| crystal | symmetry | theory | volume [Å³/atom] |
|---|---|---|---|
| Ga2NP | R3m | MACE-MPA-0 (machine-learned potential) | 16.2 |
| GeSi3 | P3m1, No. 156 | DFT (PBEsol) | 20.7 |